Computed values

hydroxylated bixbyite Y2O3(111), with 3.1 bridging OH per nm², surface Y atom (bonded to 6 O, and to O of the adsorbate; 1.5 Å below the adsorbate-free surface's top heavy atom; one of 2 alike) beside reacted HCOOH (split into CHO2 (on Y) and H (on O)), coverage 0.52 per nm² / PBEsol ΔSCF on r2SCAN+rVV10 geometries (remark: its lab check passed, but had no case like this; other products may be lower; less sure for a transition metal in a compound) / core-level Y 3d5/2 binding-energy shift (relative to the substrate's own line) 0.50 eV